Simulation summary

bare W(110) substrate, ordered monolayer of the phosphonic acid C8H19O3P (R-PO(OH)2 → RPO3* + H2, R = octyl), 3.54 molecules per nm², 1 per cell / r²SCAN+rVV10 on rev-vdW-DF2 geometries (remark: not checked against measurements) / monolayer formation energy per molecule from the uncoated substrate and the vapor (negative values favorable): -4.08 eV / bare-surface work function Φ0: 5.02 eV
bare Cu(111) substrate, ordered monolayer of the thiol C4H10S (R-SH → RS* + ½ H2, R = butyl), 5.21 molecules per nm², 2 per cell / optB88-vdW on rev-vdW-DF2 geometries (remark: not checked against measurements; without the metal adatoms that real thiolates bind) / monolayer formation energy per molecule from the uncoated substrate and the vapor (negative values favorable): -1.47 eV